DFT results

In2GaBP4 in No. 25
functional: SCAN+rVV10
remark: doubtful: it includes the strain energy of another functional's geometry
formation energy per atom: -0.17 eV per atom

Hf2ZrN in Cmmm
functional: r²SCAN+SOC
formation energy per atom: -1.05 eV per atom

TiTaWAl in No. 99
functional: DFT-r2SCAN
formation energy per atom: -0.25 eV per atom

Mg4Au4GaSn3 in P-43m
functional: DFT-r2SCAN
formation energy per atom: -0.46 eV per atom

AgAu2Al in No. 194
functional: DFT (LDA)
formation energy per atom: -0.22 eV per atom

Pb4CGe3 in No. 38
functional: DFT-r2SCAN
formation energy per atom: 0.46 eV per atom

Mg2HgN2 in C2/m
functional: r²SCAN+rVV10
formation energy per atom: -0.37 eV per atom

RbZnGaBr6 in No. 149
functional: DFT-HSE06
formation energy per atom: -1.18 eV per atom

Fr2Li3I2Br3 in No. 12
functional: optB86b-vdW
remark: doubtful: it includes the strain energy of another functional's geometry
formation energy per atom: -1.77 eV per atom

aluminum antimonide in No. 205
functional: r²SCAN+D4
formation energy per atom: -0.12 eV per atom
measured: AlSb (F-43m): formation enthalpy = -50.4 kJ/mol (298 K)

BeZn3S2Se2 in No. 38
functional: rSCAN
remark: doubtful: it includes the strain energy of another functional's geometry
formation energy per atom: -0.92 eV per atom

V6InSb in No. 200
functional: DFT-HSE06
formation energy per atom: -0.12 eV per atom

La2Ir2Ni in No. 71
functional: PET-OMat-S (machine-learned potential)
formation energy per atom: -0.59 eV per atom

copper indium telluride in No. 160
functional: LAK
remark: doubtful: it includes the strain energy of another functional's geometry
formation energy per atom: -0.36 eV per atom
measured: CuInTe2 (I-42d): formation enthalpy = -0.2775 eV/atom

ordered YAl0.25Ga0.75O3 in No. 2
functional: DFT-PBEsol
formation energy per atom: -2.96 eV per atom

CdAlSiN3 in P21
functional: DFT-r2SCAN
formation energy per atom: -1.03 eV per atom